We ran r²SCAN on a (100)-oriented surface of Cs₂ZnSiS₄ (No. 5) and found that its γ_surf is 0.24 J m⁻².
When a (100)-oriented surface of thiospinel CuFeCr₄S₈ is calculated with r²SCAN (remark: may be polar), the γ_surf is 0.72 J m⁻².
When the (201) surface of Ti2V3N5 (C2/m) is calculated with r²SCAN, the γ_surf is 1.56 J m⁻².
We ran r²SCAN+rVV10 on a (111)-oriented surface of CoBrF (No. 31) (remark: perhaps lowered by a distortion) and found that its γ_surf is 0.24 J m⁻².
When a (101)-oriented surface of LiNiPd₂ (No. 123) is calculated with PBEsol, the γ_surf is 1.80 J m⁻².
We ran r²SCAN on a (110)-oriented surface of alpha-FeSi₂ and found that its γ_surf is 1.77 J m⁻².
We ran r²SCAN on a (101̄)-oriented surface of K₆PbMgSc₄S₁₂ (No. 10) and found that its γ_surf is 0.35 J m⁻².
We ran r²SCAN on the (11-22) surface of Ca3Si4 (P63/m) and found that its γ_surf is 1.02 J m⁻².
We ran r²SCAN on a (111)-oriented surface of TiW₂Fe (No. 225) and found that its γ_surf is 2.66 J m⁻².
When a (102)-oriented surface of Zr₄PtSi₄ (No. 38) is calculated with r²SCAN, the γ_surf is 2.09 J m⁻².
We ran r²SCAN on a (1̄12)-oriented surface of Ca₃YAlTi₃O₁₂ (No. 1) and found that its γ_surf is 1.37 J m⁻².
We ran r²SCAN+U on a (111)-oriented surface of α-PbO2-type MnF₂ and found that its γ_surf is 0.59 J m⁻².
When the (10-1) surface of Li3WO4(OH) (P-1) is calculated with r²SCAN, the γ_surf is 0.54 J m⁻².
When the (011) surface of MgB6H5 (Imma) is calculated with r²SCAN, the γ_surf is 0.24 J m⁻².
When a (011̄2)-oriented surface of ScGaAl₂O₆ (No. 146) is calculated with r²SCAN, the γ_surf is 1.61 J m⁻².
We ran r²SCAN on a (110)-oriented surface of Cu₂MnAl Heusler alloy (No. 225) and found that its γ_surf is 1.58 J m⁻².